According to PBEsol, Ta2BP (R-3m) has a Θ_D (elastic) of 455.1 K. At the Stillinger-Weber (force field) level, ordered CdTe0.75Se0.25 (P-43m) shows a Θ_D (elastic) of 202.2 K.